{"formula": "ZnCd3SSe2Te", "sg": "Cm", "xc": "optB88-vdW", "mean electron mass [m_e]": 0.07}
{"formula": "HfAuCu4", "sg": "F-43m, No. 216", "case": "+1% (001) biaxial strain", "xc": "hybrid DFT (HSE06)", "remark": "without LO-TO splitting", "top optical phonon [cm-1]": 319}
{"formula": "aluminum monoxycarbide", "sg": "I-42d, No. 122", "xc": "DFT-LDA", "computed smallest direct gap [eV]": 2.257}
{"formula": "Rb2RuClBr5", "sg": "I4mm, No. 107", "xc": "DFT (PBEsol)", "energy of formation [eV/atom]": -1.15}